Ru3Rh (P63/mmc) by r2SCAN, from the Fermi surface -> average plasma frequency 7.50 eV
Cu₄Zn₃Ga₂ (P4/mmm, no. 123) by r²SCAN -> K0 118 GPa
CeZrSb (I4/mmm, no. 139) by r²SCAN -> E_form -0.89 eV per atom
Hg₂ZnTe₃ (Cc, no. 9) by r2SCAN+rVV10 -> shear modulus G 17 GPa, Young's modulus of elasticity 44 GPa
α-strontium metatantalate, temperature: 300 by HSE06 -> lattice thermal conductivity along the c axis at 300 K (BTE, HSE06) 3.16 W/(m K)
Ca₃Ga₂P₄ (C2/c, no. 15) by HSE06 -> volume 22.4 Å³/atom
K₂Pt₃SnSe₆ (P-3m1, no. 164) by r²SCAN -> K0 27 GPa
NiTiTeO6 (P42nm) by r2SCAN+U -> shear modulus G 97 GPa, Young's modulus of elasticity 251 GPa
SnSi3 (Pm-3m) by r²SCAN -> E_form 0.84 eV per atom
hexagonal MnPtGa by time-dependent r2SCAN -> main EELS peak energy (TDDFT) 21.7 eV
1T-silicon disulfide by HSE06 -> calculated direct band gap 2.87 eV
Cs₂Zn₃SnP₄ (C222, no. 21) by r2SCAN+rVV10 -> volume 25.0 Å³/atom
Sc3SnO (P4/mbm), temperature: 300 by PET-MAD, anharmonic (SCPH), static frequency at 300 K, on a structure that the potential relaxed and DFT didn't -> static-limit frequency of the softest q = 0 optical phonon at 300 K from SCPH with a machine-learned force field 161 cm-1
K3SiTe3 (C2/m), (010) surface by r2SCAN+rVV10 -> ionization energy 3.35 eV
Ag₂BeSiS₄ (I-4, no. 82) by r²SCAN -> K0 74 GPa
V₂Al₃ (P4/m, no. 83), spin-orbit: if heavy by r2SCAN with the coupling to phonons -> r2SCAN electronic specific heat coefficient γ, including any spin-orbit correction 12.13 mJ/(mol K²)